With r²SCAN+SOC, we obtain for CaLiAs [I4/mmm] a density of states within about 0.2 eV of the Fermi level of 0.084 states/eV per atom.
With TPSS, we obtain for Ta4Ru3 [P6/mmm] a density of states within about 0.2 eV of the Fermi level of 1.516 states/eV per atom.
Calculations on AuAs [P4/nmm] (on the lattice of InAs) with rVV10 yield a density of states within about 0.2 eV of the Fermi level of 0.823 states/eV per atom and a mean Fermi velocity of 4.486 10⁵ m/s.
Calculations on Au$_3$O [P-31m] with r2SCAN meta-GGA yield a density of states within about 0.2 eV of the Fermi level of 0.234 states/eV per atom.
With r²SCAN-L, we obtain for Hf3ZrN4 [Pmmm] a density of states within about 0.2 eV of the Fermi level of 0.311 states/eV per atom.
With HSE06 hybrid DFT, we obtain for Si3C [Pmn21] a density of states within about 0.2 eV of the Fermi level of 0.050 states/eV per atom.
With DFT (PBEsol), we obtain for niobium diboride (NbB$_2$) [Pmmn] a density of states within about 0.2 eV of the Fermi level of 0.590 states/eV per atom, a Drude plasma energy (mean over directions) of 4.330 eV and a resistivity times mean free path, ρλ (mean over directions) of 10.39 10⁻¹⁶ Ω m².
Calculations on Sn2Cd3SeTe4 [R-3m] (on the lattice of Sn2Ge3SeTe4) with r²SCAN+rVV10 (remark: doubtful) yield a density of states within about 0.2 eV of the Fermi level of 0.152 states/eV per atom.
Calculations on CaCuPtSi$_2$ [I-4m2] (-1.2% biaxial strain in the (001) plane) with HSE06 hybrid DFT yield a density of states within about 0.2 eV of the Fermi level of 0.366 states/eV per atom, an energy relative to the unstrained cell of 2.707 meV/atom and a mean in-plane stress, positive in tension of -2.035 GPa.
With vdW-DF3-opt1, we obtain for HfSnTe4 [P3m1] a density of states within about 0.2 eV of the Fermi level of 0.386 states/eV per atom.
With LAK, we obtain for WNbMoAl [P4mm] a density of states within about 0.2 eV of the Fermi level of 0.650 states/eV per atom.
With DFT-LDA, we obtain for Ba2ZnGe [Fm-3m] (on the lattice of Ba2ZnSn) a density of states within about 0.2 eV of the Fermi level of 0.178 states/eV per atom and a mean Fermi velocity of 3.492 10⁵ m/s.